Formula & Symmetry & System & Method & Remark & Effective mass of electrons [m₀] \\
\hline
SnSi₇C₈ & Pm, No. 6 & (001) in-plane biaxial strain of -0.75% & PBE & - & 0.35 \\
LiC & Immm, No. 71 & - & PBE & - & 0.61 \\
K2S2O4ClF & Pm & -2% uniaxial strain along [100] & PBEsol & doubtful & 0.44 \\
ScSnSbS₄ & - & sheet & PBEsol & doubtful: differences from other cells or methods may come from unequal k-meshes, smearings or other settings & 0.79 \\
Cd₂Zn₈S₈TeSe & Pm, No. 6 & +0.75% axial strain in the [100] direction & PBEsol & - & 0.14 \\
Li4YTaO6 & C2 & +2.4% uniaxial strain along [100] & PBE & - & 0.86 \\
Ag₆SiWO₈ & R3, No. 146 & - & PBEsol+U & - & 0.58 \\
BaSrPb₂O₆ & Imm2, No. 44 & +3% shear, axes [100] and [010] & WC & - & 0.45 \\